Computed values

compound & symmetry & system & method & remark & result \\
\hline
TaRb3TeSePo2 & Cm & - & DFT (r2SCAN) & - & hole eff. mass (directional harmonic avg.) 0.782 mₑ; maximum zone-centre phonon frequency ω_max of the modelled cell 281.6 cm^-1; energy of mixing ΔE_mix (reference states: Rb3TaSe2Po2 and Rb3TaTe2Po2, both in space group Fmm2) -2.462 meV atom⁻¹ \\
Ca2RbO6At & R-3 & with the lattice vectors of RbSr2O6At & DFT (PBEsol) & without LO-TO splitting & ω_max(Γ) 631 cm^-1 \\
Zn2Mg2S3Te & Cmmm & - & DFT (PBEsol) & - & compression modulus 76 GPa \\
GaAgMgTe3 & Cm & - & DFT (r2SCAN) & - & lowest optical-branch frequency at the BZ center (negative for an imaginary mode) 31.64 cm^-1 \\
AlY4Mg3 & P4/mmm & - & MACE-MPA-0 (machine-learned potential) & - & lowest optical-branch frequency at the BZ center (negative for an imaginary mode) 68.30 cm^-1 \\
AlGa2ScN4 & P-4m2 & -3% biaxial strain in (110), no Poisson relaxation & optB88-vdW & - & ΔE vs. the undeformed cell 27.08 meV atom⁻¹; mean in-plane stress (negative in compression) -12.54 GPa \\
Si4GeSn3 & Cmm2 & - & PET-MAD-S 1.6 (machine-learned potential) & without LO-TO splitting & ω_max(Γ) 436 cm^-1 \\
Ga5AlP4Sb2 & Pmm2 & - & PET-OMat-S (machine-learned potential) & - & elastic Debye temperature θ_D 346.4 K \\
Al4Pt2Ru & R-3m & uniaxial strain ∥ [0001]: +2%, transverse dimensions constant & HSE12s+SOC & - & electronic DOS in a window of about ±0.2 eV centered on the Fermi energy 0.214 states/eV per atom; ΔE vs. the undeformed cell 5.565 meV atom⁻¹; uniaxial stress (tension positive) 5.890 GPa \\
Zn5GaAg & P4/mmm & - & MACE-MPA-0 (machine-learned potential) & - & cell volume per atom 17.0 Å3/atom \\
AgCuTi4Zr6 & I4/mmm & - & SCAN & doubtful: it includes the strain energy of another functional's geometry & energy of mixing ΔE_mix (reference states: Zr3Ti2Ag and Zr3Ti2Cu, both in space group P4/mmm) 13.00 meV atom⁻¹ \\
Al3GaIn4P8 & I-4m2 & - & hybrid DFT (HSE06) & - & electron effective mass m* 0.20 mₑ \\
AlGaNi2 & P4/mmm & - & WC & - & theoretical band gap 0.00 eV \\
InCuNiRh & F-43m & - & DFT (PBEsol) & - & compression modulus 178 GPa \\
Ga2Ti3 & R-3m & - & DFT (r2SCAN) & - & E_form -0.44 eV per atom \\
LuO2 & C2/m & - & hybrid DFT (HSE06) & - & theoretical band gap 5.93 eV \\
Na3CrMo2O6 & C2/m & - & DFT (PBEsol) & not the ground state & lowest optical-branch frequency at the BZ center (negative for an imaginary mode) 111.6 cm^-1 \\
CaZrN2 & P4/nmm & - & DFT (r2SCAN) & - & lowest optical-branch frequency at the BZ center (negative for an imaginary mode) -50.82 cm^-1; mean clamped-ion dielectric constant 6.267; directionally averaged long-wavelength refractive index 2.503 \\
HgAu2SiS3Te & Cm & +0.75% biaxial strain parallel to (001) & DFT (r2SCAN) & - & ΔE vs. the undeformed cell 0.283 meV atom⁻¹; mean in-plane stress (negative in compression) 0.235 GPa \\
Pt4Cr & I4/m & - & HSEsol & not the ground state & electronic DOS in a window of about ±0.2 eV centered on the Fermi energy 0.611 states/eV per atom; spin polarization ratio near the Fermi energy 32.77 %; largest single-site spin moment (m_max) 3.505 Bohr magnetons \\
Co2ZnTi3 & P4/mmm & - & MVS & - & electronic DOS in a window of about ±0.2 eV centered on the Fermi energy 0.933 states/eV per atom \\
Al2GaAs3 & Imm2 & under 3 GPa & DFT (PBEsol) & - & lowest optical-branch frequency at the BZ center (negative for an imaginary mode) 76.27 cm^-1; lattice thermal conductivity (κ_xx + κ_yy + κ_zz)/3 at 300 K 40.63 W m-1 K-1; lattice thermal conductivity (κ_xx + κ_yy + κ_zz)/3 at 300 K with one isotope per element 41.04 W m-1 K-1 \\
CaSb2ZrO6 & R3 & - & DFT (r2SCAN) & doubtful & c13 35.38 GPa; c33 66.01 GPa; c44 17.22 GPa; Poisson's ratio (Voigt–Reuss–Hill average) 0.336; longitudinal acoustic velocity (polycrystalline average) 4.535 km/s; isotropic aggregate V_S 2.255 km/s \\
niobium diphosphide & C2/m & uniaxial strain ε = +1.2% along [010] & MS0 & - & cell volume per atom 16.1 Å3/atom \\